DFT results

Cr3Si-type Mo3Sn / PBEsol / electron-phonon coupling constant λ: 0.445 / 300 K electron mean free path: 5.822 nm
MgTiAuCu in F-43m / r²SCAN / electron-phonon coupling constant λ: 0.385 / 300 K electron mean free path: 4.717 nm
NbTiMo2 in Imm2, cell parameters taken from NbWMo2 / PBEsol / electron-phonon coupling constant λ: 0.476 / 300 K electron mean free path: 6.844 nm
TiRh2 in Cmmm / PBEsol / electron-phonon coupling constant λ: 0.379 / 300 K electron mean free path: 6.003 nm
NiAs-type TiAs in P63/mmc, +1.5% shear strain between [11-20] and [1-100] / PBEsol / electron-phonon coupling constant λ: 0.345 / 300 K electron mean free path: 3.599 nm
cubic LaH2, (110) plane strained biaxially by +1% / PBEsol / electron-phonon coupling constant λ: 0.196 / 300 K electron mean free path: 10.56 nm
Zn in C2/m / PBEsol / electron-phonon coupling constant λ: 0.431 / 300 K electron mean free path: 16.88 nm; vs experimental value: Zn (P63/mmc): electron–phonon coupling constant = 0.38 (by McMillan's formula, from measured Tc with mu* = 0.13)
BaMg4La in F-43m / r²SCAN / electron-phonon coupling constant λ: 0.467 / 300 K electron mean free path: 4.274 nm